At the PBEsol+SOC level, Fe2Al3 (space group P-3m1, #164) (remark: not the ground state) shows a DOS near EF (about ±0.2 eV) of 0.761 states/eV per atom, a largest atomic spin magnetic moment of 1.830 μB and a maximum magnitude of the site-projected orbital moment of 0.073 μB.